{"compound": "thermal ALD of Ni on Ni(111) from Ni(Me-amd)2, then CH3CH2I, then H2", "system": "doses: 10 Pa for 2 s then 100 Pa for 10 s then 100 Pa for 10 s, with 5 s purges, Me-amd: N,N'-dimethylacetamidinate", "method": "a mean-field microkinetic model on optB88-vdW//rev-vdW-DF2 (worse than guessing on published processes)", "remark": "this model missed its lab check; the model has no sink for the precursor's carbon, so any that stays limits growth; no growth of Ni, with solid C favoured; that may be false, as this functional puts deposition too far uphill", "net Ni deposition per ALD cycle at 100 °C [atoms/nm²]": 0.00, "net Ni deposition per ALD cycle at 200 °C [atoms/nm²]": 0.00}
{"compound": "amorphous InGaZnO4 cooled from the melt at 270 K/ps", "system": "Ga atom (bonded to 4 O; 2.88 Å from the defect) at interstitial H (charge -1; as a hydroxyl; nearest metals In at 2.4 Å, In at 2.6 Å, Zn at 2.6 Å, Zn at 2.8 Å and Ga at 2.9 Å)", "method": "r2SCAN meta-GGA", "remark": "such values missed their lab check; a learned potential made the glass; it may ionize in a larger cell; metals trap two of the electrons, and in HSE06 such forms are almost never as stable as charge +1; includes a lasting rearrangement of the glass", "⁷¹Ga quadrupole coupling constant (C_Q) [MHz]": 16.5, "η (EFG)": 0.77}
{"compound": "amorphous In-Ga-O with In:Ga = 1:2", "system": "O atom (bonded to 3 Ga; 2.77 Å from the defect) at interstitial H (charge +1; as a hydroxyl; nearest metals Ga at 2.2 Å, Ga at 2.4 Å, Ga at 2.5 Å, In at 2.9 Å and Ga at 3.3 Å)", "method": "LAK on r2SCAN geometries", "remark": "such values missed their lab check; a learned potential made the glass", "oxygen-17 quadrupolar coupling C_Q [MHz]": 6.29}
{"compound": "clean p(2×2)-reconstructed Si(100) surface with buckled dimers", "system": "etch step COF2(g) → COF (on 2 Si) + F (on 1 Si) (COF2 breaking its C-F bond), cell area 1.18 nm²", "method": "RPBE//r2SCAN+rVV10", "remark": "not checked against measurements; the path starts from an adduct; the saddle covers only a later part of the step", "reaction barrier with respect to the adsorbed reactant [eV]": 0.42, "transition-state energy vs. reactants at infinite separation [eV]": -0.35}